We ran PET-OMAD-S (machine-learned potential) on Ti3RhPt2 (space group No. 123) and found that its lowest q = 0 optical phonon frequency ν_opt (minus sign if imaginary) is 61.43 cm⁻¹.